DFT results

- NRuSc (space group P4/mmm, #123): r²SCAN highest magnetic moment on any atom 1.06 μB, magnetic polarization J 0.00 T, Fermi-level spin polarization magnitude 0.00 %, E(lowest non-FM order) − E(FM) -42 meV per magnetic atom
- Mo13N12P3 (space group P-62m, #189): r²SCAN+rVV10 highest magnetic moment on any atom 1.17 μB, magnetic polarization J 0.00 T, Fermi-level spin polarization magnitude 0.00 %, E(lowest non-FM order) − E(FM) -157.7 meV per magnetic atom
- Pd5SV (space group P4/mmm, #123): r²SCAN highest magnetic moment on any atom 1.86 μB, magnetic polarization J 0.00 T, Fermi-level spin polarization magnitude 0.00 %, E(lowest non-FM order) − E(FM) -18 meV per magnetic atom
- MgMnF6 (space group R-3): r²SCAN (remark: the magnetic order is undecided) highest magnetic moment on any atom 2.42 μB, magnetic polarization J 0.37 T, E(lowest non-FM order) − E(FM) 0.0 meV per magnetic atom
- Cu2GeO5Pd (space group Cmc21, #36): r²SCAN (remark: the magnetic order is undecided) highest magnetic moment on any atom 0.64 μB, magnetic polarization J 0.06 T, Fermi-level spin polarization magnitude 42 %, E(lowest non-FM order) − E(FM) -16 meV per magnetic atom
- Mn3AlC2 (space group P63/mmc): r²SCAN highest magnetic moment on any atom 2.45 μB, magnetic polarization J 0.00 T, Fermi-level spin polarization magnitude 0.00 %, E(lowest non-FM order) − E(FM) -29 meV per magnetic atom
- BaCr2S5Sn (space group P-1, #2): r²SCAN (remark: the magnetic order is undecided) highest magnetic moment on any atom 2.80 μB, magnetic polarization J 0.31 T, E(lowest non-FM order) − E(FM) 0.0 meV per magnetic atom
- Ca2O6PdW (space group P21/c, #14): r²SCAN highest magnetic moment on any atom 1.22 μB, magnetic polarization J 0.00 T, E(lowest non-FM order) − E(FM) -68 meV per magnetic atom
- CMnNa (space group P4/nmm, #129): r²SCAN highest magnetic moment on any atom 2.67 μB, magnetic polarization J 0.00 T, Fermi-level spin polarization magnitude 0.00 %, E(lowest non-FM order) − E(FM) -110 meV per magnetic atom
- Cu20Fe2O13 (space group R-3m, #166): r²SCAN+U highest magnetic moment on any atom 3.98 μB, magnetic polarization J 0.00 T, E(lowest non-FM order) − E(FM) -8 meV per magnetic atom
- CrMoO6Ti (space group Cmmm, #65): r²SCAN+U highest magnetic moment on any atom 2.42 μB, magnetic polarization J 0.49 T, E(lowest non-FM order) − E(FM) 9 meV per magnetic atom
- AlNb3O6 (space group R-3, #148): r²SCAN highest magnetic moment on any atom 0.09 μB, magnetic polarization J 0.00 T
- K2Cu3O4 (space group C2/m): r²SCAN+U highest magnetic moment on any atom 0.61 μB, magnetic polarization J 0.00 T, E(lowest non-FM order) − E(FM) -14 meV per magnetic atom
- FeHfSi2 (space group Immm, #71): r²SCAN (remark: the magnetic order is undecided) highest magnetic moment on any atom 1.82 μB, magnetic polarization J 0.00 T, Fermi-level spin polarization magnitude 0.00 %, E(lowest non-FM order) − E(FM) -9 meV per magnetic atom
- AcLaMnNdO3PTe (space group R-3m, #166): HSE06 (remark: 4f moments left out) highest magnetic moment on any atom 4.22 μB, magnetic polarization J 0.00 T, E(lowest non-FM order) − E(FM) -231 meV per magnetic atom
- FePdSb4 (space group P21/c, #14): r²SCAN+rVV10 highest magnetic moment on any atom 2.46 μB, magnetic polarization J 0.00 T, Fermi-level spin polarization magnitude 0.00 %, E(lowest non-FM order) − E(FM) -39 meV per magnetic atom
- Se5V3 (space group P-1, #2): r²SCAN+rVV10 highest magnetic moment on any atom 1.84 μB, magnetic polarization J 0.36 T, Fermi-level spin polarization magnitude 94 %, E(lowest non-FM order) − E(FM) 16 meV per magnetic atom
- Cu2O5Ru (space group Cmmm, #65): r²SCAN highest magnetic moment on any atom 1.07 μB, magnetic polarization J 0.00 T, Fermi-level spin polarization magnitude 0.00 %, E(lowest non-FM order) − E(FM) -55 meV per magnetic atom
- TiW2O6 (space group P42/mnm): r²SCAN+U+rVV10 highest magnetic moment on any atom 0.91 μB, magnetic polarization J 0.00 T
- Mg3N2Se2V (space group Pc, #7): r²SCAN+rVV10 highest magnetic moment on any atom 0.84 μB, magnetic polarization J 0.00 T, E(lowest non-FM order) − E(FM) -18 meV per magnetic atom
- Al3VZr2 (space group R-3m, #166): r²SCAN highest magnetic moment on any atom 2.08 μB, magnetic polarization J 0.00 T, Fermi-level spin polarization magnitude 0.00 %, E(lowest non-FM order) − E(FM) -347 meV per magnetic atom
- HfMo2O5 (space group Pm-3n, #223): r²SCAN (remark: the magnetic order is undecided) highest magnetic moment on any atom 0.31 μB, magnetic polarization J 0.14 T, Fermi-level spin polarization magnitude 60 %, E(lowest non-FM order) − E(FM) 0.0 meV per magnetic atom
- FeRhO2(SO4) (space group P1): r²SCAN+U+rVV10 highest magnetic moment on any atom 3.95 μB, magnetic polarization J 0.00 T, E(lowest non-FM order) − E(FM) -27 meV per magnetic atom
- VOF (space group P1): r²SCAN+U highest magnetic moment on any atom 1.50 μB, magnetic polarization J 0.00 T, E(lowest non-FM order) − E(FM) -37 meV per magnetic atom